## SiF4 on an otherwise clean Pt(111) surface, coverage 0.94 per nm², intact
r2SCAN+rVV10 results
shortest nonbonded F···Pt distance between adsorbate F and surface Pt: 3.11 angstrom
largest change in Si-F bond length on adsorption: 0.003 angstrom